Calculated properties

1. AsPd$_{2}$PtSr (C2/m, #12), yttrium on the strontium site, on 1 of 6 sublattice sites: OFR2 DOS within ~0.4 eV of E$_{F}$ 0.457 states/eV per atom